HgKAs (P63mc), constrained to the KSnAs lattice / PBEsol / elastic modulus C11: 12.28 GPa / elastic modulus C12: 9.60 GPa / elastic modulus C13: 13.53 GPa / elastic modulus C33: 12.55 GPa / elastic modulus C44: -2.64 GPa
BiCuPCl (P3m1) / MACE-MPA-0+D3(BJ) (machine-learned potential) (remark: doubtful: it relaxed to a cell whose proportions differ from the given one's by over 8%) / elastic modulus C11: 61.84 GPa / elastic modulus C12: 39.06 GPa / elastic modulus C13: 33.60 GPa / elastic modulus C33: 103.0 GPa / elastic modulus C44: -13.34 GPa
body-centered cubic nickel / PBEsol (remark: doubtful: the cell is unstable against strain in DFT) / elastic modulus C11: 170.1 GPa / elastic modulus C12: 244.6 GPa / elastic modulus C44: 173.1 GPa
ZrBrCl (P4/nmm) / SevenNet-l3i5 (machine-learned potential) / elastic modulus C11: 42.35 GPa / elastic modulus C12: 103.8 GPa / elastic modulus C13: 31.31 GPa / elastic modulus C33: 145.5 GPa / elastic modulus C44: -4.58 GPa
Sn2Hg (Fm-3m) / PBE / elastic modulus C11: 48.87 GPa / elastic modulus C12: 37.97 GPa / elastic modulus C44: -7.14 GPa
IrRu2Nb (Fm-3m) / SevenNet-0 (machine-learned potential) (remark: doubtful: the cell is unstable against strain in DFT) / elastic modulus C11: 293.6 GPa / elastic modulus C12: 298.5 GPa / elastic modulus C44: 62.71 GPa
Co2OS (P-6m2) / PBEsol (remark: doubtful: the cell is unstable against strain in DFT) / elastic modulus C11: 310.1 GPa / elastic modulus C12: 169.4 GPa / elastic modulus C13: 157.5 GPa / elastic modulus C33: 407.0 GPa / elastic modulus C44: -17.82 GPa
ScYLa2O6 (P3m1) / MACE-MPA-0+D3(BJ) (machine-learned potential) (remark: doubtful: the cell is unstable against strain in DFT) / elastic modulus C11: 90.91 GPa / elastic modulus C12: 244.6 GPa / elastic modulus C13: 101.0 GPa / elastic modulus C33: 148.5 GPa / elastic modulus C44: 48.11 GPa